First-principles data

Compound & Symmetry & Theory & Result \\
\hline
Ca$_{4}$RhAg$_{3}$ & R$\bar{3}$m, no. 166 & GGA-PBEsol & lowest ω$_{opt}$(Γ) (< 0 if imaginary) 52.13 cm⁻¹ \\
BaCaPBr & R-3m & GGA-PBEsol & lowest ω$_{opt}$(Γ) (< 0 if imaginary) 46.51 cm⁻¹; mean clamped-ion dielectric constant 5.252; static refractive index n(0) averaged over directions 2.292; double refraction (n$_{e}$ − n$_{o}$) -0.110 \\
NaTlRuF$_{6}$ & F$\bar{4}$3m, no. 216 & SevenNet-l3i5 (machine-learned potential) & lowest ω$_{opt}$(Γ) (< 0 if imaginary) -107.3 cm⁻¹ \\
Mg$_{3}$CdHf$_{4}$Co$_{6}$ & Pm, no. 6 & PET-OMat-S (machine-learned potential) & lowest ω$_{opt}$(Γ) (< 0 if imaginary) 68.49 cm⁻¹ \\
MgHgGe2P4 & I-4 & GGA-PBEsol & lowest ω$_{opt}$(Γ) (< 0 if imaginary) 56.59 cm⁻¹ \\
PtNi$_{7}$ & P$\bar{6}$m2, no. 187 & EAM (force field) & lowest ω$_{opt}$(Γ) (< 0 if imaginary) 106.5 cm⁻¹ \\
Sr3NbFe2S9 & P-3m1 & GGA-PBEsol & lowest ω$_{opt}$(Γ) (< 0 if imaginary) -97.96 cm⁻¹ \\
Ni2CoTaO6 & R3 & PET-OMat-S (machine-learned potential) & lowest ω$_{opt}$(Γ) (< 0 if imaginary) 138.1 cm⁻¹ \\
Y$_{4}$SeTe$_{2}$ & R$\bar{3}$m, no. 166 & GGA-PBEsol & lowest ω$_{opt}$(Γ) (< 0 if imaginary) 61.69 cm⁻¹ \\
Ni2Pd4Au3In3 & P3m1 & PET-OMat-S (machine-learned potential) & lowest ω$_{opt}$(Γ) (< 0 if imaginary) 30.54 cm⁻¹ \\
AlGeTaO6 & P42nm & GGA-PBEsol & lowest ω$_{opt}$(Γ) (< 0 if imaginary) 74.14 cm⁻¹; mean clamped-ion dielectric constant 4.698; static refractive index n(0) averaged over directions 2.167 \\
PbHg$_{2}$STe$_{2}$ & Imm2, no. 44 & PET-OMat-S (machine-learned potential) & lowest ω$_{opt}$(Γ) (< 0 if imaginary) 10.94 cm⁻¹ \\
CdGeTe & P3m1, no. 156 & rVV10 & lowest ω$_{opt}$(Γ) (< 0 if imaginary) 71.81 cm⁻¹ \\
RbLiHgSe$_{2}$ & I$\bar{4}$m2, no. 119 & SevenNet-0 (machine-learned potential) & lowest ω$_{opt}$(Γ) (< 0 if imaginary) 34.85 cm⁻¹ \\
Ag$_{7}$Cu$_{3}$ & C2/m, no. 12 & GGA-PBEsol & lowest ω$_{opt}$(Γ) (< 0 if imaginary) 50.24 cm⁻¹ \\
Nb2 Re1 S6 & Cm & rVV10 & lowest ω$_{opt}$(Γ) (< 0 if imaginary) 141.9 cm⁻¹ \\